Simulation summary

With DFT-LDA, we obtain for RhSb3S8 (R-3m, No. 166) a calculated electronic band gap of 0.00 eV.
Calculations on the (100) surface of ordered Cd0.4Zn0.6S (C2, No. 5) (thickness t = 17.6 Å) with vdW-DF3-opt2 yield a calculated electronic band gap of 0.99 eV.
With HSE06 hybrid DFT, we obtain for a (110) thin film of WNi2 (thickness ≈ 11 Å, indexed as {111} in the underlying cubic cell) a calculated electronic band gap of 0.00 eV.
With HSE06 hybrid DFT, we obtain for the (11-20) surface of Ba2Pt6SiAs (R-3m) (6.7 Å film) a calculated electronic band gap of 0.00 eV.
Calculations on a (001) thin film of TaPd2 (ca. 12 Å thick, outermost palladium exchanged for nickel) with TM yield a calculated electronic band gap of 0.00 eV.
Calculations on the (100) surface of K2SbBr5 (C2, No. 5) (thickness t = 11.8 Å) with HISS yield a calculated electronic band gap of 3.37 eV.
With DFT (PBEsol), we obtain for the (100) surface of V2HfMoO8 (Cmm2, No. 35) (thickness t = 9.8 Å) a calculated electronic band gap of 0.00 eV.
Calculations on the (100) surface of CaCo2SiP (I4mm, No. 107) (thickness t = 7.6 Å) with HSE06 hybrid DFT yield a calculated electronic band gap of 0.00 eV.
As measured, SiC (4H, P63mc) has a band gap of 3.27 eV (indirect, exciton gap). With WC, we obtain for SiC (P42/mnm, No. 136) a calculated electronic band gap of 1.93 eV.
Calculations on AlPTe2Se2 (P1, No. 1) with N12-SX yield a calculated electronic band gap of 1.54 eV.
With HSE06 hybrid DFT, we obtain for the (110) surface of Sr2Pt2GaAl (Ibam, No. 72) (thickness t = 11.4 Å) a calculated electronic band gap of 0.00 eV.
Calculations on a (101) thin film of Ag2Cu3 (ca. 8 Å thick, outermost silver exchanged for titanium) with HSE06 hybrid DFT yield a calculated electronic band gap of 0.00 eV.
Calculations on the (11-20) surface of BaNiCu2 (R-3m) (4.2 Å film) with HISS yield a calculated electronic band gap of 0.00 eV.
With HSE12s, we obtain for CeSn3S8 (Pm-3m, No. 221) a calculated electronic band gap of 0.00 eV.
With HLE17, we obtain for the (110) surface of TaW2Mo (F-43m, No. 216) (thickness t = 9.0 Å) a calculated electronic band gap of 0.00 eV.
Calculations on MgHf2Zr (P4mm, No. 99) with OFR2 yield a calculated electronic band gap of 0.00 eV.
Calculations on the (010) surface of YAlN2 (Pna21, No. 33) (thickness t = 10.5 Å) with sX-LDA yield a calculated electronic band gap of 2.66 eV.
With HSE06 hybrid DFT, we obtain for the (111) surface of Sc6Al2O (Fm-3m, No. 225) (thickness t = 5.1 Å) a calculated electronic band gap of 0.00 eV.
Calculations on the (001) surface of VAlF5 (Immm, No. 71) (thickness t = 11.3 Å) with HSE06 hybrid DFT yield a calculated electronic band gap of 3.35 eV.
Calculations on the (11-20) surface of Sc4Pt3Ga (R-3m, No. 166) (thickness t = 11.6 Å) with HSE06 hybrid DFT yield a calculated electronic band gap of 0.00 eV.
Calculations on the (010) surface of InTeS (Cmcm) (13.8 Å film) with DFT (PBEsol) yield a calculated electronic band gap of 0.00 eV.
With WC, we obtain for the (001) surface of MnTiF6 (Fm-3m, No. 225) (thickness t = 15.8 Å) a calculated electronic band gap of 1.37 eV.
Calculations on a (10-10) film of SrAl (about 12 Å thick, with Ga for the outermost Al) with HISS+SOC yield a calculated electronic band gap of 0.00 eV.
With rev-vdW-DF2, we obtain for the (100) surface of ordered PdSe0.5S1.5 (P21, No. 4) (thickness t = 17.3 Å) (remark: doubtful: the gap is so narrow that the bands may be crossed or inverted) a calculated electronic band gap of 0.14 eV.